Computed values

Sr2TeBr2 (R-3m) (+2.25% uniaxial strain along [0001], other dimensions held) was studied in HSE06+D3, where its calculated Eg^dir equals 3.995 eV, its elastic strain energy equals 0.648 meV per atom and its longitudinal stress in uniaxial tension (+) or compression (−) equals 0.294 GPa.

Pb6HgTe7 (I4/mmm) was studied in r2SCAN meta-GGA (remark: doubtful: the gap is so narrow that the bands may be crossed or inverted), where its calculated Eg^dir equals 0.643 eV.

HgNaSbSe4 (I-4, tetragonal) (in the NaHgSbS4 lattice) was studied in GW (G0W0@HSE06), where its calculated Eg^dir equals 2.491 eV.

Within r²SCAN+D3(BJ)-ATM, ZrHfLa2O7 (Cm, monoclinic) (at a pressure of 10 GPa) is found to have a calculated Eg^dir of 3.587 eV.

B7NP6 (I-4m2, tetragonal) (uniaxial strain ε = -3.6% along [001]) was studied in B3PW91, where its calculated Eg^dir equals 1.581 eV.

ZnSeF (C2) (+1.6% biaxial strain in the (001) plane) was studied in DD-RSH-CAM, where its calculated Eg^dir equals 3.990 eV.

Zr2BiNaO6 (R3, rhombohedral) was studied in r²SCAN+D3(BJ)-ATM, where its calculated Eg^dir equals 3.686 eV.

Within r²SCAN+rVV10, HfSn2SiO6 (R3, rhombohedral) is found to have a calculated Eg^dir of 3.559 eV.